Calculated properties

Q: What does r²SCAN on r²SCAN+rVV10 geometries give for an O atom (bonded to C; O-C 1.18 Å; one of 2 alike) of intact adsorbed dicobalt hexacarbonyl tert-butylacetylene on (2×2) phase of fcc-site O on Ir(111) at 1/4 ML coverage (coverage 0.98 per nm²) (remark: at best metastable, as a reacted form is lower)?
A: The ground-state q_Bader(O) is -1.14 e, the Bader charge of O with the core hole (hole charge included) is -0.73 e, the adsorbate's uptake of Bader electrons in response to core ionisation (overstates the charge transfer) is 0.82 and the spread of initial-state O 1s binding-energy shifts over like sites (maximum minus minimum) is 0.27 eV.

Task: estimate the rev-vdW-DF2 result for dissociation of adsorbed Al(dmap)I2 into adsorbed AlI2 and adsorbed dmap on Al-terminated NiAl(100) (dmap: 1-dimethylamino-2-propoxide) (remark: this method puts whole depositions too far uphill; an adsorbate has partly split).
Answer: reaction energy E_rxn, non-interacting separate adsorbates 0.04 eV

Q: What does HSE06-D3(BJ)//r²SCAN+rVV10 give for the etch step (*N)GeF3 + HF(g) → *NH + GeF4(g) (HF breaking the last Ge-N back bond; once the site has reacted with 2 HF; Ge in place of the reacting Si atom; the site also has a dative bond to *NH; the site also has a dative bond to *NH2) on β-Si3N4(0001) with 6.0 NH2 and 6.0 NH per nm² (1.50 nm² cell) (remark: not checked against measurements; the reference surface relaxed to a lower form)?
A: The adsorption energy E_ads before reaction (negative = exothermic) is -0.64 eV.

Q: What does DFT (r2SCAN) give for interstitial Ir in amorphous SrTiO3 (charge -1, Fermi level at mid-gap, mean over cells' lowest sites) (remark: not checked against measurements; a learned potential made the glass)?
A: The heat of solution relative to bulk Ir is 3.69 eV and the E_sol (ref. free Ir atom) is -3.41 eV.

Task: estimate the r²SCAN molecular dynamics result for one impact of a neutral 25 eV Ar atom on Br-terminated Si(100)-(2×1) (one Br per dimer atom) (incident along the normal, aimed at a point 0.1 Å from the middle of the widest gap between the top atoms, on a line that passes 1.90 Å from Si 1.2 Å below the top and 0.15 Å from Si 2.5 Å below the top, slab at 0 K, depths below the host's highest atom, negative above it) (remark: the slab is thin for this impact; one trajectory, not a mean).
Answer: instantaneous penetration depth of the projectile at 1.2 fs -5.02 angstrom, instantaneous penetration depth of the projectile at 7.1 fs -4.37 angstrom, instantaneous penetration depth of the projectile at 13 fs -3.72 angstrom, instantaneous penetration depth of the projectile at 19 fs -3.07 angstrom, instantaneous penetration depth of the projectile at 25.1 fs -2.42 angstrom and instantaneous penetration depth of the projectile at 31.4 fs -1.77 angstrom

Task: estimate the HSE06 on r²SCAN+rVV10 geometries result for erbium-doped o-HfO2 (Pbcn), dopant content 6.25% of cation sites, compensating oxygen-vacancy content 1.56% of oxygen sites (clamped to the polar phase's (001) plane at -2% biaxial strain, in its own lowest orientation, one quasi-random Hf30Er2O63 cell) (remark: not checked against measurements; 4f levels left out).
Answer: calculated E_g (counting any defect levels) 5.0 eV

Q: What does optB88-vdW on rev-vdW-DF2 geometries give for an ordered monolayer of the thiol C12H26S (R-SH → RS* + H*, R = dodecyl, H* on a surface anion) on bare La2O3(0001) in its hexagonal polymorph (remark: not checked against measurements; a small difference, which magnifies errors; at one density or more, includes a rearrangement of the surface)?
A: The ΔE per added molecule (2.99 → 3.74 molecules/nm², ΔE < 0 favorable) is -4.0 eV and the ΔE per added molecule (3.74 → 4.99 molecules/nm², ΔE < 0 favorable) is 0.2 eV.

Q: What does PBEsol on r²SCAN geometries give for Bi diffusion via vacancies in tungsten disilicide in I4/mmm, #139 (on Si's site, paired with a vacancy of Si) (remark: not checked against measurements; may not be converged with the cell's size)?
A: The solute–vacancy binding enthalpy at 0 K (positive when the pair is bound) is 1.23 eV.

Q: What does DFT (r2SCAN) give for the recoil ejection of H from the surface of Si0.5Ge0.5(100)-(2×1) with one H per dimer atom plus 13.1 additional O per nm² (kick along the outward normal to the H atom, which has 1 H-O bond to the surface and is outermost, 1.22 nm² cell at 0 K) (remark: not checked against measurements)?
A: The ΔE for removal of neutral H to infinity (all atoms frozen) is 5.22 eV.

Task: estimate the hybrid DFT (HSE06) result for In-site Cd (Cd_In) in cubic indium oxide (charge 0, spin 1/2, on the In site with 6 O at a mean 2.19 Å, about C2 symmetry, nucleus: Cd with 6 O at 2.14 to 2.35 Å, part of the defect, 2.14 Å from the atom with the most spin) (remark: the isotropic part lacks core polarization).
Answer: ¹¹¹Cd principal hyperfine coupling of smallest magnitude 588 MHz, middle-magnitude eigenvalue of the ¹¹¹Cd hyperfine tensor A 592 MHz and largest-magnitude eigenvalue of the ¹¹¹Cd hyperfine tensor A 743 MHz

Q: What does r²SCAN ΔSCF on r²SCAN+rVV10 geometries give for a surface O atom (bonded to 2 Zr, and to Ti of the adsorbate; level with the adsorbate-free surface's top heavy atom; one of 2 alike) beside reacted TiI4 (split into I3Ti (on O and Zr) and I (on Zr)) on bare monoclinic ZrO2(-111) (coverage 0.75 per nm²) (remark: its lab check passed, but had no case like this; other products may be lower)?
A: The O 1s core ionization energy (relative to the vacuum level of the surface with no adsorbate, calibrated using one experimental peak) is 535.45 eV, the O 1s core-level shift with respect to the substrate line is 0.30 eV, the O 1s CLS in the initial-state approximation, relative to the substrate peak is 0.55 eV and the final-state component of the O 1s CLS (referenced to the substrate line) is -0.25 eV.

Task: estimate the r²SCAN+rVV10 result for an N atom (in C8H20N2OTa; bonded to C and Ta, and to Hf of the surface) of the adsorbed product of the step O-Ta(NtBu)(NEt2)2* + H2O → O-Ta(NtBu)(NEt2)(OH)* + HNEt2 (earlier: Ta(NtBu)(NEt2)3 binds at O-H and loses NEt2 as HNEt2) on HfO2(-111) (monoclinic, hydroxylated, 2.3 terminal OH nm⁻² + 2.3 bridging OH nm⁻²) (coverage 0.76 per nm²) (remark: the product may have lower forms).
Answer: N-C bond distance 1.49 angstrom, N-Ta bond distance 1.92 angstrom, N–Hf bond length to the surface 2.23 angstrom and height h above the top non-H atom of the adsorbate-free slab 0.6 angstrom

Q: What does DFT (r2SCAN) give for a C–vacancy defect pair (C_Si–V_O) in alpha-quartz silica (net spin 1 μB at charge +1 and 0 μB at charge 0, in a metastable form at charge 0) (remark: one charge is never the lowest (negative U); one vibration describes it poorly; from an extrapolated curve; such values missed their lab check)?
A: The Huang–Rhys factor in charge state +1, starting from the geometry of charge state 0 is 130.

Q: What does r²SCAN-D4/SMD//B3LYP-D4 with no outer waters give for the displacement of 2 H2O from aqueous [Rh(H2O)6]³⁺ by one C2H7NO to form [Rh(C2H7NO)(H2O)4]³⁺ (ligand, in any protonation state: ethanolamine) (remark: the same calculation in ωB97M-V/SMD missed its lab check; the method's mean absolute error on like measurements is 10.1 log units; a structure keeps a stray imaginary mode)?
A: The log10 K_assoc at T = 25 °C is 18.8.

Task: estimate the PBE0-D3(BJ)//ωB97X-D3(BJ) result for the prereaction complex for gas-phase formation of In(CH3O)3 and HCl from In(CH3O)2Cl and CH3OH by protonolysis (singlet) (remark: not checked against measurements).
Answer: ΔH(298 K) relative to separated reactants -77.7 kJ mol⁻¹

Q: What does r²SCAN+rVV10//rev-vdW-DF2 give for the reaction CO* → C* + O* on Si/Ti-terminated C54-TiSi2(131) (axes a < b < c) (remark: the same calculation in rev-vdW-DF2 missed its lab check)?
A: The activation energy from the adsorbed reactant is 1.07 eV and the apparent activation barrier, referenced to the gas-phase reactant is -0.86 eV.